Simulation summary

| crystal | symmetry | method | remark | mean clamped-ion dielectric constant | mean long-wavelength refractive index |
|---|---|---|---|---|---|
| Cd2Zn4Se4STe | P1 | r2SCAN meta-GGA | - | 6.429 | 2.536 |
| SrPtO3 | Cmcm | DFT (PBEsol) | doubtful | 7.423 | 2.724 |